DFT results

| compound | space group | functional | DOS at EF [per eV per atom] |
|---|---|---|---|
| tetragonal Sr2Sb | I4/mmm | r2SCAN+rVV10 | 0.27 |
| cubic Ti3TaN | Pm-3m | r2SCAN | 0.52 |